compound; space group; functional; net magnetization [μB/atom]
orthorhombic RbH2AsO4; -; r2SCAN; 0.0
HgSb4Se7; C2/m; r2SCAN+rVV10; 0.0